Computed values

Q: What does HSE06 hybrid DFT give for a Bi_Si-Au_Si pair in silicon-I (charge -1, spin 1/2, about C1 symmetry)?
A: The integrated spin density summed over all Au sites is 0.18 electrons, the integrated spin density summed over all Bi sites is 0.01 electrons and the integrated spin density summed over all Si sites is 0.81 electrons.